Ba₂ScNpO₆ in C2/m, #12 by DFT (r2SCAN) => ΔHf -3.47 eV per atom